Task: estimate the r2SCAN result for trigonal Ti8Tl4CN3 [P-3m1].
Answer: bulk modulus B_0 140 GPa

Task: estimate the r2SCAN result for trigonal Ca6N3IBr2 [P-3m1].
Answer: bulk modulus B_0 59 GPa

Q: What does r2SCAN give for Sc5Sb4Se [Immm]?
A: The bulk modulus B_0 is 73 GPa.

Q: What does r2SCAN+rVV10 give for NiAs-type ScTe [P63/mmc]?
A: The bulk modulus B_0 is 70 GPa.

Task: estimate the r2SCAN result for hexagonal CaCu3Zn2 [P6/mmm].
Answer: bulk modulus B_0 91 GPa

Task: estimate the r2SCAN result for hexagonal Hf5Al3C [P63/mcm].
Answer: bulk modulus B_0 125 GPa

Task: estimate the r2SCAN+rVV10 result for orthorhombic Mg5ZnN4 [Pmmn].
Answer: bulk modulus B_0 125 GPa

Task: estimate the r2SCAN+D4 result for HfZrS6 [Pm].
Answer: bulk modulus B_0 40 GPa

Q: What does r2SCAN give for cubic Cu7Al [Fm-3m]?
A: The bulk modulus B_0 is 156 GPa.

Q: What does r2SCAN give for monoclinic Sc2Nb [C2/m]?
A: The bulk modulus B_0 is 81 GPa.

Q: What does r2SCAN give for Sm2Dy3Ge4 [P21/c]?
A: The bulk modulus B_0 is 76 GPa.

Q: What does r2SCAN+rVV10 give for Pm4HgS2 [R-3m]?
A: The bulk modulus B_0 is 66 GPa.

Q: What does r2SCAN+rVV10 give for tetragonal YCuSb2 [P4/nmm]?
A: The bulk modulus B_0 is 79 GPa.

Task: estimate the r2SCAN result for rhombohedral Hf3Co4Zn [R-3m].
Answer: bulk modulus B_0 159 GPa

Q: What does r2SCAN give for cubic Sm2Mn2O7 [Fd-3m]?
A: The bulk modulus B_0 is 205 GPa.

Q: What does r2SCAN give for tetragonal NaZn2InTe4 [I-42m]?
A: The bulk modulus B_0 is 36 GPa.

Task: estimate the r2SCAN+rVV10 result for MoF6 [Pnma].
Answer: bulk modulus B_0 15 GPa

Q: What does LDA give for rhombohedral Y4NiS3 [R-3m]?
A: The bulk modulus B_0 is 98 GPa.

Q: What does PBEsol give for tetragonal Cr5SiB2 [I4/mcm]?
A: The bulk modulus B_0 is 274 GPa.

Task: estimate the r2SCAN+rVV10 result for monoclinic DySb3S6 [P21/m].
Answer: bulk modulus B_0 35 GPa

Q: What does r2SCAN+rVV10 give for tetragonal Zn5TeSe4 [I-4m2]?
A: The bulk modulus B_0 is 64 GPa.

Task: estimate the r2SCAN result for CuMg4O5 [I4/mmm].
Answer: bulk modulus B_0 173 GPa

Q: What does r2SCAN give for rhombohedral Ti2TaMo2 [R-3m]?
A: The bulk modulus B_0 is 184 GPa.

Task: estimate the r2SCAN result for TiNiSi-type MnNiSi.
Answer: bulk modulus B_0 156 GPa